Calculated properties

1. CsSn2 in P-3m1: DFT (PBEsol) ρ(300 K) 96.9 micro-ohm cm
2. hexagonal HgRhSrH in P-6m2, No. 187: DFT (r2SCAN) ρ(300 K) 9.9 micro-ohm cm
3. NaZnSn in P4/nmm: DFT (PBEsol) ρ(300 K) 30.5 micro-ohm cm
4. orthorhombic Zr3SiN in Cmcm, No. 63: DFT (r2SCAN) ρ(300 K) 31.9 micro-ohm cm
5. tetragonal PdLaSi3 in I4mm, No. 107: DFT (r2SCAN) ρ(300 K) 21.5 micro-ohm cm
6. B2 PdBe in Pm-3m: DFT (r2SCAN) ρ(300 K) 10.1 micro-ohm cm
7. tetragonal Al5AgLi2 in P4/mmm, No. 123: DFT (r2SCAN) ρ(300 K) 6.8 micro-ohm cm
8. LaScSiH in I4/mmm: DFT (r2SCAN) ρ(300 K) 49.8 micro-ohm cm
9. tetragonal Rh2LaSi2 in I4/mmm, No. 139: DFT (r2SCAN) ρ(300 K) 24.1 micro-ohm cm
10. hexagonal CuCa in P63/mmc, No. 194: DFT (PBEsol) ρ(300 K) 9.6 micro-ohm cm
11. SrNi4Ga in P-6m2: DFT (PBEsol) ρ(300 K) 25.4 micro-ohm cm
12. orthorhombic CdAg3Ba2 in Imm2, No. 44: DFT (PBEsol) ρ(300 K) 34.9 micro-ohm cm
13. tetragonal BiIn in P4/nmm, No. 129: DFT (PBEsol) ρ(300 K) 26.4 micro-ohm cm [expt.: resistivity = 100 μΩ cm]
14. cubic InY3N in Pm-3m, No. 221: DFT (PBEsol) ρ(300 K) 22.6 micro-ohm cm
15. hexagonal BeThGe in P-6m2, No. 187: DFT (r2SCAN) ρ(300 K) 16.4 micro-ohm cm
16. TiP-type HfAs: DFT (r2SCAN) ρ(300 K) 36.8 micro-ohm cm